Simulation summary

RPBE gives tetragonal YRu4Al8 (No. 139) a density of states within about 0.4 eV of the Fermi energy of 0.715 states/eV per atom.
PBE gives orthorhombic InGaSeTe (No. 38) a density of states within about 0.4 eV of the Fermi energy of 0.072 states/eV per atom and an energy per atom referenced to the Fmmm atomic arrangement of -1.939 meV per atom.
PBE predicts that cubic Zr4Co7Ge6 (No. 229) (+1.2% equibiaxial strain in (111)) has a density of states within about 0.4 eV of the Fermi energy of 0.556 states/eV per atom, a total energy per atom referenced to zero strain of 4.525 meV per atom and an average in-plane stress (tensile positive) of 4.071 GPa.
r2SCAN gives LaGdCuO4 (I4mm) a density of states within about 0.4 eV of the Fermi energy of 0.116 states/eV per atom, a DOS spin polarization near E_F of 3.83 % and a largest atomic spin magnetic moment of 6.844 μB.
r2SCAN predicts that orthorhombic TiHf2NbO8 (No. 35) has a density of states within about 0.4 eV of the Fermi energy of 0.255 states/eV per atom, a DOS spin polarization near E_F of 74.58 % and a largest atomic spin magnetic moment of 0.590 μB.
GFN1-xTB (tight binding) predicts that W3ZrSe8 (Pmm2) (+1% uniaxial strain along [001], other dimensions held) has a density of states within about 0.4 eV of the Fermi energy of 0.314 states/eV per atom, a total energy per atom referenced to zero strain of 0.755 meV per atom and a uniaxial stress (tension positive) of 1.254 GPa.
r2SCAN predicts that orthorhombic Ga6SbBi5 (No. 25) (+2.4% axial strain along [100] at fixed cross-section) has a density of states within about 0.4 eV of the Fermi energy of 0.081 states/eV per atom, a total energy per atom referenced to zero strain of 4.108 meV per atom and a uniaxial stress (tension positive) of 1.809 GPa.
r2SCAN gives Nb2MoRu9 (P4/mmm) (-4.5% biaxial strain in the (110) plane) a density of states within about 0.4 eV of the Fermi energy of 0.940 states/eV per atom, a total energy per atom referenced to zero strain of 120.7 meV per atom and an average in-plane stress (tensile positive) of -30.29 GPa.
PBEsol predicts that orthorhombic WMoC (No. 30) ([100] axis strained uniaxially by +1%) has a density of states within about 0.4 eV of the Fermi energy of 0.518 states/eV per atom, a total energy per atom referenced to zero strain of 1.441 meV per atom and a uniaxial stress (tension positive) of 4.002 GPa.
PBEsol gives Ti2HfCN2 (P3m1) a density of states within about 0.4 eV of the Fermi energy of 0.339 states/eV per atom.
LDA predicts that hexagonal TiCo6Ge6 (No. 191) (-1.5% equibiaxial strain in (0001)) has a density of states within about 0.4 eV of the Fermi energy of 0.790 states/eV per atom.
LDA predicts that orthorhombic TaWMo2S8 (No. 25) ([001] axis strained uniaxially by +1.6%) has a density of states within about 0.4 eV of the Fermi energy of 0.227 states/eV per atom.
PBE+D3(BJ) gives monoclinic WZrS2Te2 (No. 6) (with the lattice vectors of WMoS2Te2) a density of states within about 0.4 eV of the Fermi energy of 0.327 states/eV per atom.
WC predicts that alpha-Sc has a density of states within about 0.4 eV of the Fermi energy of 1.702 states/eV per atom.
r2SCAN predicts that orthorhombic Ir4CoCu4Al7 (No. 35) has a density of states within about 0.4 eV of the Fermi energy of 0.229 states/eV per atom, a DOS spin polarization near E_F of -24.41 % and a largest atomic spin magnetic moment of 2.248 μB.
PBE predicts that BaLaLi10 (Pmmm) (on the lattice of BaLaAg10) has a density of states within about 0.4 eV of the Fermi energy of 0.829 states/eV per atom.
PBE+rVV10L gives hexagonal TaNbN2 (No. 174) (remark: doubtful) a density of states within about 0.4 eV of the Fermi energy of 0.135 states/eV per atom.
AM05 predicts that monoclinic Hf5Ti3N8 (No. 12) (+5.4% shear deformation between [010] and [001]) has a density of states within about 0.4 eV of the Fermi energy of 0.351 states/eV per atom.
LDA predicts that hexagonal TiMn2 (No. 194) (+1% equibiaxial strain in (0001)) has a density of states within about 0.4 eV of the Fermi energy of 1.286 states/eV per atom, a total energy per atom referenced to zero strain of 2.890 meV per atom and an average in-plane stress (tensile positive) of 3.633 GPa.
PBEsol predicts that WMo2N3 (P-6m2) (-3% uniaxial strain along [0001], other dimensions held) has a density of states within about 0.4 eV of the Fermi energy of 0.420 states/eV per atom and a uniaxial stress (tension positive) of -27.21 GPa.
PBE predicts that Ir3Co (Cmmm) (+2.25% biaxial strain in the (001) plane) has a density of states within about 0.4 eV of the Fermi energy of 1.220 states/eV per atom and a largest atomic spin magnetic moment of 1.580 μB.
LDA gives monoclinic RhCu3Al8 (No. 5) (+2.4% equibiaxial strain in (001)) a density of states within about 0.4 eV of the Fermi energy of 0.357 states/eV per atom, a total energy per atom referenced to zero strain of 6.066 meV per atom and an average in-plane stress (tensile positive) of 2.708 GPa.
SCAN gives tetragonal MgCd2Mn3Te6 (No. 123) a density of states within about 0.4 eV of the Fermi energy of 0.196 states/eV per atom, a DOS spin polarization near E_F of 54.07 % and a largest atomic spin magnetic moment of 4.474 μB.
LDA predicts that PbSi2Ge3 (F222) has a density of states within about 0.4 eV of the Fermi energy of 0.142 states/eV per atom.